Simulation summary

HfZr2Ti3N6 (space group C2/m), (100) surface, 9.3 Å film by DFT (PBEsol) → surface energy 2.67 J m⁻²
ordered Mg0.6Zn0.4O (space group C2/m), (100) slab, 17.3 Å film by DFT-LDA (remark: doubtful: it includes the strain energy of another functional's geometry) → surface energy 3.22 J m⁻²